Calculated properties

Compound & Space group & Case & Functional & Remark & Result \\
\hline
pristine molybdenum (110) substrate & - & surface Mo atom (bonded to H and 10 Mo; level with the adsorbate-free surface's top heavy atom; one of 2 alike) beside reacted HF (split into F (on Mo) and H (on Mo)), areal coverage of 0.89 per square nanometer & r²SCAN ΔSCF on r²SCAN+rVV10 geometries & its lab check passed, but had no case like this; other products may be lower & Mo 3d5/2 core-electron binding energy (CEBE) from E$_{F}$ on a scale anchored to one measured line 227.76 eV; E$_{B}$(Mo 3d5/2) − E$_{B}$(substrate Mo 3d5/2) -0.14 eV; initial-state term of ΔE$_{B}$(Mo 3d5/2) relative to the substrate line -0.05 eV; final-state (screening) contribution to the Mo 3d5/2 binding energy shift from the substrate line -0.09 eV \\
reaction hfac* → CHC(CF3)O* + CF3CO* on Rh(111) & - & hfac: hexafluoroacetylacetonate & rev-vdW-DF2 & - & d$_{TS}$(C–C) of the breaking bond 1.93 Å; ν‡ (magnitude of the imaginary frequency, fixed slab) 367 cm^-1; net Bader charge of the adsorbate at the transition state -1.00 e; ZPE correction to E$_{a}$,fwd -0.07 eV \\
single gas-phase pair of neutral Li and In atoms & - & for the lowest state found, signed by the polarity of the indium end & scalar-relativistic r²SCAN & - & dipole at 1.4 Å internuclear separation -1.98 D; dipole at 1.5 Å internuclear separation -2.00 D; dipole at 1.6 Å internuclear separation -2.07 D; dipole at 1.8 Å internuclear separation -2.33 D; dipole at 2 Å internuclear separation -3.02 D; dipole at 2.2 Å internuclear separation -3.51 D \\
Sr-doped tetragonal (P42/nmc) Hf$_{0.5}$Zr$_{0.5}$O$_{2}$ with Sr on 9.38% of cation sites and compensating vacancies on 4.69% of O sites & - & zero stress, one Zr$_{15}$Hf$_{14}$Sr$_{3}$O$_{61}$ special quasirandom structure (SQS) & r²SCAN+rVV10 & the tetragonal cell is distorted, and is tetragonal only on average; nearer to cubic than to tetragonal & cell volume per cation 33.80 Å^3 \\
CH$_{3}$OH(ads) → CH$_{3}$(ads) + OH(ads) on Ru(0001) & - & - & harmonic transition-state theory on RPBE//rev-vdW-DF2 & - & log10 k$_{f}$(200 °C) in s⁻¹ -4.7; log10 k$_{f}$(300 °C) in s⁻¹ -1.5; log10 k$_{f}$(400 °C) in s⁻¹ 0.8; log10 of the backward rate constant in site⁻¹ s⁻¹ at 300 °C and unit coverages -6.9; log10 of the reaction probability per gas-surface collision at 300 °C -17.0 \\
a-InGaZnO$_{4}$ & - & O atom (bonded to 2 In, 1 Ga and 1 Zn; 3.17 Å from the defect) at an O vacancy holding one H (charge -1; as H on metal; the missing O was bonded to 1 In, 1 Ga and 1 Zn; nearest metals In at 1.9 Å, Ga at 2.1 Å, Zn at 2.1 Å, Ga at 2.8 Å and Ga at 3.2 Å) & LAK on r²SCAN geometries & such values missed their lab check; a learned potential made the glass; it may ionize in a larger cell; metals trap two of the electrons, and in HSE06 such forms are almost never as stable as charge +1 & nuclear quadrupole coupling constant C_Q of ¹⁷O -1.96 MHz \\
decomposition of chemisorbed or physisorbed CH$_{3}$C(CH)NCCHN to surface-bound CH$_{3}$C(C)NCCHN and H on Al/Co-terminated CoAl(110) & - & - & optB88-vdW//rev-vdW-DF2 & not checked against measurements & Δ$_{r}$E for separately adsorbed species -0.28 eV \\
gaseous Ti(OMe)3 & - & name: trimethoxotitanium & ωB97M-V//ωB97X-D3(BJ) & not checked against measurements; more diffuse functions might bind the anion more & adiabatic electron affinity 0.06 eV; negative-ion vertical detachment energy 0.15 eV \\
clean RuAl(110) & - & C atom (in C14H17Ru; bonded to 3 C and Ru; one of 2 alike) of reacted Ru(EtCp)2 (split into C14H17Ru (on Al and Ru) and H (on Ru)), areal coverage of 1.00 per square nanometer & r²SCAN+rVV10 & other products may be lower & minimum bond distance r$_{min}$(C–C) 1.44 Å; maximum C–C bond length 1.51 Å; interatomic distance between bonded C and Ru atoms 2.11 Å; Δz above the uppermost heavy atom of the adsorbate-free surface 3.8 Å \\
zinc-blende GaSb & F-43m & Zn on Ga's site, charge -1, no free-carrier scattering, 1e20 defects/cm³ & r²SCAN + T-matrix and Boltzmann transport & this method missed its lab check on dopants that give free carriers; the defect's scattering is probably a little low & phononic thermal conductivity k$_{ph}$ at 200 K 51.4 W/(m K); phononic thermal conductivity k$_{ph}$ at 400 K 23.8 W/(m K); phononic thermal conductivity k$_{ph}$ at 600 K 14.7 W/(m K) \\
TiH(ads) → Ti(ads) + H(ads) on mixed N/Ti-terminated TiN(100) & - & - & optB88-vdW//rev-vdW-DF2 & this method puts whole depositions too far uphill & Δ$_{r}$E for separately adsorbed species 0.84 eV \\
near-interface O vacancy at Al$_{2}$O$_{3}$ on cation-terminated In$_{0.5}$Ga$_{0.5}$As(001) & - & 0.8 Å into the amorphous Al2O3 from interface 2, the lower cation-terminated (001) face of In0.5Ga0.5As against Al2O3, at a site bonded to 1 Al + 1 Ga + 1 In & TASK & one site in one model; a metastable level in HSE06; includes a wider rearrangement of the stack; a lower structure may be missing; the same calculation in HSE06 missed its lab check & energy of the +2/+1 transition level relative to the valence-band edge of In$_{0.5}$Ga$_{0.5}$As 0.04 eV \\
Ge–Ge oxidation in Ge(GeH$_{3}$)(OH)$_{2}$–GeH$_{3}$ (Ge cluster model) by ClO⁻(aq) & - & 1 M etchant, +3 explicit H2O, multi-step oxidation & LC-ωPBE-D3(BJ)/SMD//B3LYP-D4 & this method missed its lab check; the change with temperature is unreliable; ωB97M-V's barriers for Ge and SiGe are far above those from measured etch rates & log10 of the Eyring rate constant per bond (s⁻¹) at 80 °C and 1 M etchant -5.7 \\
Sc & P63/mmc & I3 (T2) stacking fault on (0001) & PBEsol on r²SCAN geometries & not checked against measurements & planar fault energy 158 mJ/m² \\
the aqueous equilibrium [Fe(H2O)6]³⁺ + C3H5NO2S²⁻ ⇌ [Fe(C3H5NO2S)(H2O)3]⁺ + 3 H2O & - & ligand, in any protonation state: L-cysteinate & ωB97M-V/C-PCM//B3LYP-D4 with no outer waters & the same calculation in ωB97M-V/SMD missed its lab check; a ligand is largely a radical, so the oxidation state is only formal & log10 K$_{assoc}$ at T = 25 °C 54.5 \\
clean Si(100)-p(2×2) with buckled dimers & - & O atom (bonded to C; 4.2 Å above the adsorbate-free surface's top heavy atom; one of 3 alike) of intact adsorbed Mo(CO)6, areal coverage of 0.85 per square nanometer & r²SCAN on r²SCAN+rVV10 geometries & at best metastable, as a reacted form is lower; less sure, as electrons probably drifted into a level that the hole pulls down & Bader atomic charge q(O) in the core-hole final state, hole charge counted -0.68 e; change in adsorbate Bader electron population from the ground state to the core-hole state (overestimates electron transfer) 0.24 \\
oxygen vacancy (V_O) in amorphous gallium zinc oxide with Ga:Zn = 1:1 & - & 162-atom supercell, sample 1, E$_{F}$ at the CBM, referenced to ½O$_{2}$ & HISS & a learned potential made the glass; not checked against measurements; the highest saddle's energy is only estimated & E$_{form}$,min + E$_{mig}$ (long-range), charge +2 5.79 eV \\
In3AlAs4 & P-43m & interstitial Ta, an ordered alloy, with the pure elements as reservoirs & HSE06 & a lower state may be missing; a hybrid suits this metal reservoir poorly; not checked against measurements & formation energy with the Fermi level at midgap 3.43 eV; thermodynamically stable charge state at E$_{F}$ = E$_{VBM}$ + E$_{g}$/2 3 e; defect formation energy ΔH$_{D}$,q (q = +4, E$_{F}$ = E$_{V}$) 1.50 eV; defect formation energy ΔH$_{D}$,q (q = +3, E$_{F}$ = E$_{V}$) 1.87 eV; defect formation energy ΔH$_{D}$,q (q = +2, E$_{F}$ = E$_{V}$) 2.53 eV; defect formation energy ΔH$_{D}$,q (q = +1, E$_{F}$ = E$_{V}$) 3.25 eV \\
gaseous RhF4 & - & name: rhodium tetrafluoride & B2GP-PLYP-D3(BJ)//ωB97X-D3(BJ) & not checked against measurements; a ground state's spin is unsure & AIE 12.27 eV \\
amorphous Si2N2O with 1.7 NH2, 3.4 OH and 3.4 NH per nm² & - & reaction O-H* + RuO4 → O-RuO3(OH)*, 1.18 nm² cell, gas at 10 Pa & transition-state theory on r²SCAN+rVV10 & this method missed its lab check on sticking probabilities; an electron probably moves on adsorption; its edge-sharing tetrahedra may be unusually reactive; one patch of a glass that a learned potential made; the product can fall back, so it assumes a further step that takes 1 s; the slab has a lower form & lg(r$_{net}$ / s⁻¹) per site, competing pathways excluded, T = 150 °C -15.2; lg(r$_{net}$ / s⁻¹) per site, competing pathways excluded, T = 250 °C -14.8; lg(r$_{net}$ / s⁻¹) per site, competing pathways excluded, T = 350 °C -14.5; lg(r$_{net}$ / s⁻¹) per site, competing pathways excluded, T = 450 °C -14.3 \\
otherwise H-passivated Si(001)-2×1 surface & - & reaction SiH3Cl(g) → SiH3* + Cl* (dissociative adsorption; SiH3 goes to the Ge atom and Cl to the Si atom) at the two atoms of one dimer (bare Si and bare Ge), lateral cell area of 2.36 nm² & transition-state theory on ωB97M-V//r²SCAN+rVV10 with a CCSD(T) cluster correction & r2SCAN+rVV10 missed its lab check on barriers & log10 of the rate in s⁻¹ per unoccupied site for gas-phase reactant at 1 Torr crossing the barrier at 400 °C 2.4; log10 of the rate in s⁻¹ per unoccupied site for gas-phase reactant at 1 Torr crossing the barrier at 600 °C 2.4; log10 of the rate in s⁻¹ per unoccupied site for gas-phase reactant at 1 Torr crossing the barrier at 800 °C 2.3; log10 of the rate in s⁻¹ per unoccupied site for gas-phase reactant at 1 Torr crossing the barrier at 1000 °C 2.4; log10 of the rate constant in s⁻¹ from the adsorbed state at 400 °C 9.7; log10 of the rate constant in s⁻¹ from the adsorbed state at 600 °C 10.2 \\
amorphous In-Ga-Zn oxide (In:Ga:Zn = 3:1:1) & - & O atom (bonded to 4 In; 2.91 Å from the defect) at an O vacancy holding one H (charge +1; as H on metal; the missing O was bonded to 3 In; nearest metals In at 2.1 Å, In at 2.1 Å, In at 2.1 Å, Ga at 3.5 Å and In at 3.8 Å) & r²SCAN & such values missed their lab check; a learned potential made the glass & nuclear quadrupole coupling constant C_Q of ¹⁷O -1.46 MHz; asymmetry η$_{Q}$ of the quadrupole coupling tensor 0.57 \\
OH-terminated a-SiO$_{2}$, 4.1 OH/nm² & - & etch step (*O)3SiF + HF(g) → (*O)2SiF2 + *OH (HF breaking the Si-O back bond, with a neighbouring group of the surface as the proton's relay), initial bond lengths at one Si site: Si–F 1.58 Å, Si–O 1.60, 1.61, 1.63 Å, cell area 1.45 nm² & r²SCAN+rVV10 & one patch of a glass that a learned potential made; one site of one small amorphous model; the reference surface relaxed to a lower form; the surface is metastable, as it has a lower form & lower bound on the magnitude of the transition-state imaginary frequency 436 cm^-1 \\
wurtzite AlN & P63mc & C on Al's site & r²SCAN with HSE06 band edges & this method missed its lab check & highest thermodynamically stable charge state 1 e; lowest stable charge state q -1 e \\